compound	space group	case	theory	remark	result
CdSnAs2	R-3m	In substituting for Sn, 1 in 7	r2SCAN	-	density of states within about 0.4 eV of the Fermi level 0.481 states/eV per atom
Al₆Cu₃IrRu₄	Amm2	-	optB88-vdW	-	density of states within about 0.4 eV of the Fermi level 0.489 states/eV per atom
MoW₂TaS₈	P3m1	neutral Taᵢ, 36-atom host supercell	optB88-vdW	-	density of states within about 0.4 eV of the Fermi level 0.335 states/eV per atom
ThCr2Si2-type BaRh2As2	I4/mmm	neutral N interstitial, 25-atom cell	r2SCAN	-	density of states within about 0.4 eV of the Fermi level 0.488 states/eV per atom
Ru₂LaSi₂	I4/mmm	Sb_{Si}, Sb doping level: 10%	PBEsol	-	density of states within about 0.4 eV of the Fermi level 0.483 states/eV per atom
CaBe2Ge2	Cmme	In substituting for Ge (4-fold site), 1 in 12	PBE	-	density of states within about 0.4 eV of the Fermi level 0.162 states/eV per atom
RbNa	Pm-3m	-	rSCAN	-	density of states within about 0.4 eV of the Fermi level 0.591 states/eV per atom
ordered Hf₀.₄Zr₀.₂Ti₀.₄N	C2/m	neutral Hf_{Ti}, 30-atom host supercell	PBEsol	-	density of states within about 0.4 eV of the Fermi level 0.367 states/eV per atom
shandite-type Ni3Sn2S2	R-3m	As substituting for Sn (8-fold site), 25% As	PBEsol	-	density of states within about 0.4 eV of the Fermi level 0.466 states/eV per atom
ordered Ta₃Sn₀.₅Ge₀.₅	Pm3̄	As_{Ge}, 1 out of 4	PBE	doubtful	density of states within about 0.4 eV of the Fermi level 0.824 states/eV per atom
CoTiGe	P6̄2m	-	LDA (VWN)	-	density of states within about 0.4 eV of the Fermi level 0.848 states/eV per atom; largest spin moment on one atom 0.000 μB
ScZr	P3m1	W substituting for Sc (site 2 of 5), 5% W	r2SCAN	-	density of states within about 0.4 eV of the Fermi level 1.226 states/eV per atom
ordered Ge₀.₁₂₅Si₀.₈₇₅	R3	Bi_{Ge}, 1 out of 4	PBEsol	-	density of states within about 0.4 eV of the Fermi level 0.193 states/eV per atom
TaTiSi₂	R3̄m	Zr_{Ta}, Zr doping level: 25%	MS2	-	density of states within about 0.4 eV of the Fermi level 0.489 states/eV per atom
Pt₇Li	Fm3̄m	-	PBE	-	density of states within about 0.4 eV of the Fermi level 1.022 states/eV per atom
PtIrSi₂	Cm	neutral Vac_{Pt} (site 3 of 3), 32-atom host supercell	PBE	-	density of states within about 0.4 eV of the Fermi level 0.174 states/eV per atom